{"compound": "oxygen interstitial (O_i) in the vicinity of the SiO2–4H-SiC(11-20) interface", "system": "0.8 Å into the amorphous SiO2 from interface 2, bonded to 3 Si at charge +2, bonded to 2 Si at charge -2", "method": "HSE06", "remark": "one site in one model; shallow levels aren't counted; includes a wider rearrangement of the stack; involves a charge that breaks a bond of the interface's own; probably a metastable form; the defect moves or rebonds away from this site; its depth differs with its charge", "stable charge with the Fermi level at the VBM of 4H-SiC [e]": 2}